DFT results

## Hg4SSe2Te in I-42m
Stillinger-Weber (force field) results
remark: without LO-TO splitting
maximum zone-center phonon frequency (no LO-TO splitting): 329 1/cm

## FeAu3 in Pmmn
DFT (r2SCAN) results
formation energy from the elements: 0.07 eV per atom